Compound & System & Method & Remark & Result \\
\hline
aqueous [Cd(C4H4O6)(H2O)5] & capped trigonal prismatic, singlet, ligand bound by 1 alcohol OH and 1 carboxyl O, protonated at alcohol O and coordinated alcohol O; ligand, in any protonation state: L-tartrate & ωB97M-V/SMD//B3LYP-D4 with no outer waters & - & intrinsic atomic orbital charge on Cd 1.59 e; intrinsic atomic orbital charge on the L-tartrate ligand -1.75 e; mean intrinsic atomic orbital charge per water ligand 0.03 e; intrinsic atomic orbital charge on the most positive H 0.429 e \\
gas-phase reaction CH3NC(CH3)NCH2 → CH3NCCH2 + CH2NH & - & ωB97M(2)//PBE0-D3(BJ) & not checked against measurements & reaction enthalpy at 298 K 129.6 kJ/mol \\
Cu monomer on Ru(0001) with a quarter of the first-layer atoms replaced by Au & - & transition-state theory on RPBE with r²SCAN+rVV10's prefactor & not checked against measurements; the added element's arrangement is assumed & rate per path of hopping in the easiest direction (25 °C) 4.6e+06 s⁻¹; rate per path of hopping in the easiest direction (100 °C) 6.1e+07 s⁻¹; rate per path of hopping in the easiest direction (250 °C) 1.2e+09 s⁻¹; rate per path of hopping in the easiest direction (400 °C) 6e+09 s⁻¹ \\
gas-phase DEA pathway of GaCl(OH)$_2$ with GaCl(OH)⁻ as the ionic fragment and OH as the neutral fragment & - & ωB97M-V//ωB97X-D3(BJ) & not checked against measurements & thermochemical threshold energy at 0 K 1.52 eV \\
gas-phase dissociative ionization e⁻ + Ir(thd) → Ir⁺ + thd + 2 e⁻ & thd: 2,2,6,6-tetramethyl-3,5-heptanedionato & B2GP-PLYP-D3(BJ)//ωB97X-D3(BJ) & not checked against measurements; includes a large, rough spin-orbit shift; a ground state's spin is unsure & thermochemical threshold energy at 0 K 12.31 eV \\
freestanding anatase-phase (I41/amd) TiO$_2$ nanosheet with (001) faces and 6 cation layers & (2×2) surface cell of 57 Å², 3 HCl adsorbed per side & r²SCAN+rVV10 & not checked against measurements; sensitive to the arrangement of H & magnitude of the difference between its faces' vacuum levels 0.04 eV; change in ionisation energy from the bare film (from the bulk band edge, mean of both faces) 1.22 eV \\
amorphous SiO2 with 4.1 OH per nm², carrying the product of Ru(chd)(CO)3 → Ru(chd)(CO)2* + CO & reaction Ru(chd)(CO)2* + H2 → Ru(chd)(CO)2(H2) (which leaves the surface), 1.45 nm² surface unit cell & ωB97M-V//r²SCAN+rVV10 & not checked against measurements; a higher saddle may lie on the way; one patch of a glass that a learned potential made; the precursor's own reaction is doubtful; the slab has a lower form & activation barrier (from the adsorbed state) 0.21 eV; transition-state energy (relative to the separated reactants) 0.18 eV; largest barrier from a minimum on the path itself 0.25 eV \\
gas-phase dissociative ionization e⁻ + SiH3(Me-amd) → SiH3 + Me-amd⁺ (rearranged) + 2 e⁻ & Me-amd: N,N'-dimethylacetamidinato & ωB97M-V//ωB97X-D3(BJ) & not checked against measurements & thermochemical threshold energy at 0 K 12.13 eV \\